Relaxed structures from a DFT study of the reaction PH3(g) + CH3* → PH2* + CH4(g) (exchange with a surface group; the molecule's H atom bonds to the surface group's C atom, and the rest of the molecule stays on the surface) at a surface Al atom on otherwise clean AlSb(110)

They can include metastable forms and reference structures, such as a clean host or a free molecule. Learned potentials proposed many of the starting structures, and made any amorphous part.

A slab (Al30CH19PSb30), relaxed in r2SCAN+rVV10 with the first 24 atoms held:
81
Lattice="13.0637 0 0 0 12.3166 0 0 0 27.5" pbc="T T F"
H 2.177 3.626 6
H 6.532 3.626 6
H 10.886 3.626 6
H 2.177 9.784 6
H 6.532 9.784 6
H 10.886 9.784 6
H 0 0.912 6.114
H 4.355 0.912 6.114
H 8.709 0.912 6.114
H 0 7.071 6.114
H 4.355 7.071 6.114
H 8.709 7.071 6.114
Al 0 0 7.404
Al 4.355 0 7.404
Al 8.709 0 7.404
Sb 2.177 4.619 7.404
Sb 6.532 4.619 7.404
Sb 10.886 4.619 7.404
Al 0 6.158 7.404
Al 4.355 6.158 7.404
Al 8.709 6.158 7.404
Sb 2.177 10.777 7.404
Sb 6.532 10.777 7.404
Sb 10.886 10.777 7.404
Al 2.179 2.993 9.531
Al 2.183 9.157 9.549
Al 6.529 9.155 9.544
Al 10.884 9.156 9.543
Sb 4.358 1.46 9.608
Sb 8.707 1.468 9.601
Sb 13.062 1.462 9.608
Al 6.531 3.007 9.551
Al 10.885 3.005 9.552
Sb 0.001 7.624 9.605
Sb 4.355 7.614 9.618
Sb 8.708 7.62 9.61
Sb 2.185 4.542 11.711
Sb 10.873 10.678 11.749
Al 4.363 12.213 11.748
Al 8.701 12.233 11.745
Al 13.06 12.214 11.748
Sb 6.534 4.526 11.757
Sb 10.88 4.528 11.76
Al 4.37 6.086 11.792
Al 8.704 6.081 11.77
Al 13.057 6.072 11.751
Sb 2.179 10.669 11.766
Sb 6.539 10.667 11.756
Sb 4.389 1.484 13.908
Sb 8.697 1.497 13.901
Sb 13.041 1.491 13.905
Al 2.186 2.967 13.866
Sb 0.001 7.652 13.896
Al 10.867 3.05 14.009
Al 6.539 3.085 14.029
Sb 4.367 7.582 13.985
Sb 8.701 7.62 13.964
Al 2.219 9.169 14.013
Al 6.507 9.173 14.002
Al 10.878 9.184 13.988
Al 8.668 5.569 15.646
Al 0.002 11.774 15.558
Al 4.386 11.772 15.575
Al 8.698 11.785 15.566
Al 12.891 5.857 15.829
Sb 2.225 4.652 15.937
Al 4.546 6.101 16.228
Sb 2.187 10.535 16.34
Sb 10.885 10.511 16.332
Sb 6.517 4.296 16.389
Sb 10.85 4.284 16.38
Sb 6.546 10.488 16.358
H 2.061 3.586 17.26
H 3.546 7.882 17.81
P 0.007 7.187 17.886
C 4.364 7.159 17.874
H 1.012 8.176 17.968
H 5.278 7.725 18.075
H 11.945 7.924 18.303
H 4.183 6.507 18.734
H 0.27 6.43 19.044

A slab (Al30CH19PSb30), relaxed in r2SCAN+rVV10 with the first 24 atoms held:
81
Lattice="13.0637 0 0 0 12.3166 0 0 0 27.5" pbc="T T F"
H 2.177 3.626 6
H 6.532 3.626 6
H 10.886 3.626 6
H 2.177 9.784 6
H 6.532 9.784 6
H 10.886 9.784 6
H 0 0.912 6.114
H 4.355 0.912 6.114
H 8.709 0.912 6.114
H 0 7.071 6.114
H 4.355 7.071 6.114
H 8.709 7.071 6.114
Al 0 0 7.404
Al 4.355 0 7.404
Al 8.709 0 7.404
Sb 2.177 4.619 7.404
Sb 6.532 4.619 7.404
Sb 10.886 4.619 7.404
Al 0 6.158 7.404
Al 4.355 6.158 7.404
Al 8.709 6.158 7.404
Sb 2.177 10.777 7.404
Sb 6.532 10.777 7.404
Sb 10.886 10.777 7.404
Al 2.178 2.993 9.53
Al 2.186 9.157 9.549
Al 6.533 9.156 9.545
Al 10.879 9.158 9.544
Sb 4.356 1.459 9.608
Sb 8.706 1.47 9.601
Sb 13.062 1.46 9.609
Al 6.529 3.007 9.551
Al 10.886 3.003 9.552
Sb 0 7.629 9.602
Sb 4.358 7.615 9.618
Sb 8.709 7.615 9.61
Sb 2.186 4.545 11.709
Al 13.056 6.074 11.745
Sb 10.872 10.683 11.748
Al 4.359 12.21 11.747
Sb 6.531 4.52 11.758
Sb 10.884 4.527 11.761
Al 4.374 6.086 11.79
Al 8.701 6.074 11.768
Sb 2.177 10.663 11.769
Sb 6.541 10.673 11.755
Al 8.704 12.245 11.752
Al 13.061 12.213 11.751
Sb 4.395 1.468 13.911
Sb 8.701 1.522 13.906
Sb 13.051 1.485 13.912
Al 2.199 2.959 13.856
Sb 8.692 7.602 13.944
Sb 13.051 7.676 13.898
Al 6.528 3.092 14.038
Al 10.886 3.058 14.017
Sb 4.37 7.572 13.99
Al 2.232 9.164 14.019
Al 6.516 9.167 13.992
Al 10.84 9.189 13.987
Al 12.871 5.685 15.59
Al 0.025 11.76 15.564
Al 4.354 11.753 15.579
Al 8.72 11.799 15.553
Sb 2.227 4.647 15.946
Al 8.652 5.759 15.872
Al 4.561 6.101 16.244
Sb 6.556 10.515 16.33
Sb 10.892 10.516 16.329
Sb 6.514 4.29 16.38
Sb 10.837 4.296 16.402
Sb 2.181 10.481 16.367
H 1.994 3.551 17.229
P 8.62 7.122 17.918
C 4.362 7.188 17.868
H 3.372 7.647 17.928
H 5.089 8.006 17.889
H 9.602 8.111 18.145
H 7.454 7.856 18.212
H 4.509 6.581 18.767
H 8.748 6.351 19.09

A slab (Al30CH19PSb30), relaxed in r2SCAN+rVV10 with the first 24 atoms held:
81
Lattice="13.0637 0 0 0 12.3166 0 0 0 27.5" pbc="T T F"
H 2.177 3.626 6
H 6.532 3.626 6
H 10.886 3.626 6
H 2.177 9.784 6
H 6.532 9.784 6
H 10.886 9.784 6
H 0 0.912 6.114
H 4.355 0.912 6.114
H 8.709 0.912 6.114
H 0 7.071 6.114
H 4.355 7.071 6.114
H 8.709 7.071 6.114
Al 0 0 7.404
Al 4.355 0 7.404
Al 8.709 0 7.404
Sb 2.177 4.619 7.404
Sb 6.532 4.619 7.404
Sb 10.886 4.619 7.404
Al 0 6.158 7.404
Al 4.355 6.158 7.404
Al 8.709 6.158 7.404
Sb 2.177 10.777 7.404
Sb 6.532 10.777 7.404
Sb 10.886 10.777 7.404
Al 2.18 2.99 9.528
Al 6.527 3.003 9.547
Al 10.886 2.998 9.548
Al 6.53 9.159 9.547
Al 10.882 9.161 9.546
Sb -0.001 1.459 9.611
Sb 4.356 1.455 9.609
Sb 8.705 1.468 9.603
Sb 0.001 7.63 9.6
Sb 4.357 7.616 9.619
Sb 8.709 7.62 9.608
Al 2.186 9.162 9.553
Sb 2.185 4.543 11.708
Al 13.055 6.07 11.738
Sb 6.531 4.525 11.751
Sb 10.883 4.521 11.758
Al 4.37 6.089 11.792
Al 8.705 6.073 11.761
Sb 2.179 10.668 11.773
Sb 6.54 10.67 11.759
Sb 10.872 10.685 11.75
Al -0.001 12.215 11.757
Al 4.362 12.212 11.752
Al 8.701 12.241 11.754
Sb 4.394 1.455 13.909
Sb 8.696 1.498 13.923
Sb 13.057 1.476 13.928
Al 2.207 2.955 13.854
Sb 8.692 7.623 13.939
Sb 13.057 7.686 13.876
Al 10.883 3.032 14.003
Al 6.523 3.075 14.015
Sb 4.363 7.588 13.985
Al 2.228 9.189 14.035
Al 6.504 9.183 14.008
Al 10.855 9.198 13.993
Al 8.673 5.591 15.626
Al 12.86 5.701 15.558
Al 0.007 11.744 15.584
Al 8.706 11.765 15.577
Al 4.364 11.927 15.813
Sb 2.217 4.667 15.932
Al 4.552 6.13 16.236
Sb 6.547 10.481 16.344
Sb 10.883 10.485 16.347
Sb 6.52 4.319 16.365
Sb 10.844 4.291 16.397
Sb 2.177 10.495 16.366
H 1.957 3.591 17.232
P 4.467 0.943 17.883
C 4.374 7.151 17.899
H 3.501 7.808 17.885
H 5.628 1.697 18.148
H 5.258 7.775 18.062
H 3.479 1.904 18.187
H 4.28 6.477 18.756
H 4.398 0.148 19.044

A slab (Al30H15PSb30), relaxed in r2SCAN+rVV10 with the first 24 atoms held:
76
Lattice="13.0637 0 0 0 12.3166 0 0 0 27.5" pbc="T T F"
H 2.177 3.626 6
H 6.532 3.626 6
H 10.886 3.626 6
H 2.177 9.784 6
H 6.532 9.784 6
H 10.886 9.784 6
H 0 0.912 6.114
H 4.355 0.912 6.114
H 8.709 0.912 6.114
H 0 7.071 6.114
H 4.355 7.071 6.114
H 8.709 7.071 6.114
Al 0 0 7.404
Al 4.355 0 7.404
Al 8.709 0 7.404
Sb 2.177 4.619 7.404
Sb 6.532 4.619 7.404
Sb 10.886 4.619 7.404
Al 0 6.158 7.404
Al 4.355 6.158 7.404
Al 8.709 6.158 7.404
Sb 2.177 10.777 7.404
Sb 6.532 10.777 7.404
Sb 10.886 10.777 7.404
Al 2.177 2.987 9.525
Al 2.178 9.159 9.549
Al 6.546 9.162 9.548
Al 10.872 9.161 9.547
Sb 4.357 1.455 9.611
Sb 8.709 1.469 9.602
Sb 13.061 1.455 9.612
Al 6.531 3.004 9.552
Al 10.887 3.004 9.552
Sb 4.36 7.631 9.602
Sb 8.709 7.607 9.619
Sb 13.058 7.632 9.601
Sb 2.177 4.552 11.696
Al 4.377 6.075 11.744
Al 13.041 6.075 11.742
Sb 6.541 4.524 11.759
Sb 10.877 4.522 11.76
Al 8.71 6.089 11.8
Sb 2.178 10.657 11.774
Sb 6.551 10.675 11.76
Sb 10.868 10.676 11.756
Al 4.363 12.207 11.754
Al 13.056 12.206 11.753
Al 8.709 12.253 11.759
Al 2.177 2.935 13.817
Sb 4.388 1.479 13.91
Sb 8.711 1.516 13.926
Sb 13.03 1.475 13.912
Sb 4.391 7.664 13.905
Sb 13.027 7.665 13.902
Al 6.537 3.081 14.033
Al 10.885 3.082 14.037
Sb 8.708 7.548 14.009
Al 2.177 9.178 14.04
Al 6.606 9.192 14.014
Al 10.81 9.189 14.006
Al 4.639 5.697 15.622
Al 12.781 5.693 15.613
Al 4.363 11.753 15.568
Al 8.7 11.784 15.583
Al 13.061 11.751 15.57
Sb 2.178 4.659 15.913
Al 8.704 5.971 16.205
Sb 6.605 4.257 16.428
Sb 10.811 4.267 16.429
Sb 2.179 10.495 16.37
Sb 6.533 10.494 16.364
Sb 10.879 10.503 16.35
H 2.175 3.569 17.215
P 8.522 7.326 18.129
H 9.888 7.722 18.135
H 8.752 6.215 18.99
